* In₂SeS, 2D sheet: DFT-LDA (remark: doubtful: it includes the strain energy of another functional's geometry) ΔE_mix vs. isostructural 2D InSe and 2D InS 1.901 meV atom⁻¹